crystal & symmetry & system & functional & remark & result \\
\hline
VNi6In & No. 123 & neutral indium vacancy, 32 atoms per supercell, pure elements as reference & HSE & doubtful: it includes the strain energy of another functional's geometry & formation energy 2.86 eV \\
Rb2CdPb & Cmcm & Bi substituting for Pb, 1 in 8 & r²SCAN & - & calculated largest gap near E_F 0.229 eV; calculated electronic gap between occupied and empty levels 0.000 eV \\
Ta2WMo & No. 123 & (110) face, t_film = 6.8 Å & BEEF-vdW & - & E_vac − E_F 4.91 eV \\
beta-Mn-type Mo3Al2C & - & copper atom occupying a molybdenum lattice site, 1 out of 12 & HSE & - & energy of substitution 0.74 eV \\
La8P4Se3 & No. 12 & - & PET-OMat-S (machine-learned potential) & - & formation energy per atom -1.68 eV per atom \\
Ti2WAl & Fm-3m & Hf substituting for Ti, 1 in 16 & optB88-vdW & - & average DOS within approximately ±0.4 eV of the Fermi level 0.686 states/eV per atom \\
Fe3Pt2Ni & No. 12 & (100) face, t_film = 6.4 Å & r²SCAN & - & E_vac − E_F 4.93 eV \\
LaFeAl2O6 & No. 146 & neutral iron-on-aluminum antisite defect (site 2 of 2), supercell of 40 atoms & HSE & not the ground state & calculated largest gap near E_F 3.346 eV; calculated electronic gap between occupied and empty levels 3.346 eV; M_tot per cell 25 Bohr magnetons; largest atomic spin magnetic moment 4.145 Bohr magnetons \\
Nb2W4Mo3 & No. 164 & - & HSE & doubtful: it includes the strain energy of another functional's geometry & formation energy per atom -0.05 eV per atom \\
Sn2AsTe & No. 166 & phosphorus atom occupying a tellurium lattice site, 1 out of 7 & r²SCAN & - & lattice parameter a 4.204 Å; cell parameter along the c axis 21.03 Å; ⟨d⟩ from the doped site to its 6 NNs 2.880 Å; relative variation of the volume per atom -2.533 % \\
Cu2CoSnSe4 & I-42m & Ge substituting for Sn, 1 in 4 & DFT-LDA & doubtful & M_tot per cell 0.308 Bohr magnetons; largest atomic spin magnetic moment 1.486 Bohr magnetons \\
SnGe & No. 51 & (001) face, 18.5 Å layer with hydrogen surface passivation & optPBE-vdW & doubtful: it includes the strain energy of another functional's geometry & γ (relative to bulk and molecular H2) 0.972 J/m² \\
MgGeAs2 & I-42d & Co substituting for Ge, 1 in 10 & r²SCAN+rVV10 & - & M_tot per cell 3 Bohr magnetons; largest atomic spin magnetic moment 2.033 Bohr magnetons \\
PbGeI4 & C2/m & sheet, 4 layers & rVV10 & - & ionization potential (IP) 6.13 eV \\
Ru3Ir & No. 194 & (10-10) face, t_film = 9.3 Å & vdW-DF3-opt1 & doubtful & average DOS within approximately ±0.2 eV of the Fermi level 1.405 states/eV per atom \\
GaSBr & No. 31 & - & DFT-LDA & - & formation energy per atom -1.01 eV per atom \\
SbTeCl & - & two-dimensional crystal & HSE06+D3(BJ) & doubtful & electron affinity 3.85 eV \\
Mg5Zn3O8 & No. 139 & aluminum atom occupying a magnesium lattice site (site 2 of 2), 1 out of 10 & GGA-PBEsol & doubtful & M_tot per cell 0.210 Bohr magnetons; largest atomic spin magnetic moment 0.029 Bohr magnetons \\
Mg2Rh & P-62m & Li substituting for Mg (12-fold site), 1 in 18 & HSE & - & energy of substitution 0.43 eV \\
ZrIrSn & No. 190 & - & r²SCAN-L & - & average DOS within approximately ±0.4 eV of the Fermi level 0.363 states/eV per atom \\
CaYAuGe & No. 216 & aluminum atom occupying a germanium lattice site, 1 out of 8 & GGA-PBEsol & - & energy of substitution 0.72 eV \\
TaTi4C5 & No. 87 & (001) face, t_film = 8.7 Å & r²SCAN+SOC & - & E_vac − E_F 4.12 eV \\
YCoAl2 & - & (001)-cut slab, approximately 14 Å thick, with Ga on the outermost Al sites & HSE & - & E_vac − E_F 4.15 eV \\
Hf3RhCoCuAl3 & No. 174 & neutral hafnium vacancy, 27 atoms per supercell, pure elements as reference & MS-PBEl & doubtful: it includes the strain energy of another functional's geometry & formation energy 3.63 eV \\